Within BEEF-vdW, the La-Zn-Ga compound La3Zn2Ga (space group Cmmm) is found to have an electronic DOS in a window of about ±0.2 eV centered on the Fermi energy of 1.171 states/eV per atom.
Within PBEsol, La2Rh4NiPtB2 (space group I4/mmm) is found to have an electronic DOS in a window of about ±0.2 eV centered on the Fermi energy of 0.138 states/eV per atom, a Voigt–Reuss–Hill shear modulus of 62.09 GPa, a Young's modulus (Voigt–Reuss–Hill average) of 167.2 GPa, an elastic modulus C11 of 279.9 GPa, an elastic modulus C12 of 151.3 GPa and an elastic modulus C13 of 115.1 GPa.
Ru2CuAl3 (space group Amm2) was studied in LDA, where its electronic DOS in a window of about ±0.2 eV centered on the Fermi energy equals 0.437 states/eV per atom.
Within HSE06, Ba2CuO2F2 (space group I4/mmm) (+3.6% [110]/[001] shear strain) is found to have an electronic DOS in a window of about ±0.2 eV centered on the Fermi energy of 0.085 states/eV per atom, an energy relative to the unstrained structure of 1.682 meV per atom and a shearing stress of 0.935 GPa.
Within HSE12, NaTl-type LiAl ((110) biaxial strain, ε_∥ = +2.25%, ε_⊥ = 0) (remark: doubtful: the k-mesh, or the interpolation on it, may be too coarse) is found to have an electronic DOS in a window of about ±0.2 eV centered on the Fermi energy of 0.109 states/eV per atom.
the V-Ru compound V3Ru (space group Cmcm) (keeping the Ti3Ru lattice) was studied in PBEsol, where its electronic DOS in a window of about ±0.2 eV centered on the Fermi energy equals 0.714 states/eV per atom.
the calcium palladium nickel phosphide CaPdNiP2 (space group I-4m2) was studied in mTASK, where its electronic DOS in a window of about ±0.2 eV centered on the Fermi energy equals 0.391 states/eV per atom.
Bi-I was studied in HSE12s, where its electronic DOS in a window of about ±0.2 eV centered on the Fermi energy equals 0.047 states/eV per atom.
RePd8 (space group I4/mmm) was studied in PBEsol, where its electronic DOS in a window of about ±0.2 eV centered on the Fermi energy equals 1.025 states/eV per atom, its Voigt–Reuss–Hill shear modulus equals 81.96 GPa, its Young's modulus (Voigt–Reuss–Hill average) equals 219.2 GPa, its elastic modulus C11 equals 344.8 GPa, its elastic modulus C12 equals 133.3 GPa and its elastic modulus C13 equals 190.7 GPa.
InGeSb (space group Cm) was studied in HSE06, where its electronic DOS in a window of about ±0.2 eV centered on the Fermi energy equals 0.460 states/eV per atom and its average Fermi velocity equals 11.02 10⁵ m/s.
Within LDA, YAuOS (space group R-3m) is found to have an electronic DOS in a window of about ±0.2 eV centered on the Fermi energy of 0.204 states/eV per atom.
Within PBEsol, CoMo3 (space group Immm) (+1% uniaxial strain along [001], other dimensions held) is found to have an electronic DOS in a window of about ±0.2 eV centered on the Fermi energy of 1.069 states/eV per atom, an average Fermi velocity of 3.452 10⁵ m/s, an electron spin polarization in an energy window around E_F of -21.74 %, a highest spin moment of any atom of 1.143 μ_B, an energy relative to the unstrained structure of 1.507 meV per atom and a uniaxial stress σ (positive in tension) of 3.413 GPa.
Within HSE06, the palladium platinum antimonide PdPtSb (space group F-43m) is found to have an electronic DOS in a window of about ±0.2 eV centered on the Fermi energy of 0.454 states/eV per atom, an average Fermi velocity of 9.541 10⁵ m/s, an elastic modulus C11 of 145.2 GPa, an elastic modulus C12 of 145.6 GPa and an elastic modulus C44 of -9.79 GPa.
Within LDA, ZrTiSnTe6 (space group P3m1) is found to have an electronic DOS in a window of about ±0.2 eV centered on the Fermi energy of 0.433 states/eV per atom.
Within PBEsol, the Pt-Mg-Ga compound Pt2MgGa (space group P4/mmm) is found to have an electronic DOS in a window of about ±0.2 eV centered on the Fermi energy of 0.272 states/eV per atom, an average Fermi velocity of 7.887 10⁵ m/s, a Voigt–Reuss–Hill shear modulus of 58.46 GPa, a Young's modulus (Voigt–Reuss–Hill average) of 156.2 GPa, an elastic modulus C11 of 236.3 GPa and an elastic modulus C12 of 91.41 GPa.
the Y-Ni-Ga compound Y2Ni2Ga (space group Immm) was studied in LDA, where its electronic DOS in a window of about ±0.2 eV centered on the Fermi energy equals 0.689 states/eV per atom.
ZnPbPAs (space group R3m) was studied in rSCAN, where its electronic DOS in a window of about ±0.2 eV centered on the Fermi energy equals 0.061 states/eV per atom.
MoB3 (space group R-3m) (+2.4% biaxial strain in the (0001) plane, other dimensions held) was studied in SCAN, where its electronic DOS in a window of about ±0.2 eV centered on the Fermi energy equals 0.113 states/eV per atom.
Within r2SCAN, the Nb-Ru compound NbRu3 (space group P63/mmc) is found to have an electronic DOS in a window of about ±0.2 eV centered on the Fermi energy of 1.266 states/eV per atom.
the Zr-Pd compound Zr3Pd (space group Pm-3n) was studied in rSCAN, where its electronic DOS in a window of about ±0.2 eV centered on the Fermi energy equals 1.173 states/eV per atom.
the Ni-Cu-Al compound Ni2CuAl3 (space group Cmmm) was studied in GAM, where its electronic DOS in a window of about ±0.2 eV centered on the Fermi energy equals 0.286 states/eV per atom.
V3Ru2Ir (space group C2/m) was studied in PBEsol, where its electronic DOS in a window of about ±0.2 eV centered on the Fermi energy equals 1.374 states/eV per atom, its Voigt–Reuss–Hill shear modulus equals 75.23 GPa, its Young's modulus (Voigt–Reuss–Hill average) equals 206.9 GPa, its Hill-averaged Poisson ratio equals 0.375, its longitudinal wave velocity of the polycrystalline aggregate equals 5.756 km/s and its isotropic aggregate V_S equals 2.573 km/s.
Within r2SCAN, the Zr-Mg-In compound Zr2MgIn (space group Pmmm) is found to have an electronic DOS in a window of about ±0.2 eV centered on the Fermi energy of 0.734 states/eV per atom, an average Fermi velocity of 3.491 10⁵ m/s, a ħω_p (directional average) of 3.786 eV and an orientation-averaged ρλ product of 15.35 10⁻¹⁶ Ω m².
Within WC, WFe2Ni (space group P4/mmm) (at 7.5 GPa) is found to have an electronic DOS in a window of about ±0.2 eV centered on the Fermi energy of 0.792 states/eV per atom, an average Fermi velocity of 2.734 10⁵ m/s, an electron spin polarization in an energy window around E_F of -35.53 % and a highest spin moment of any atom of 1.032 μ_B.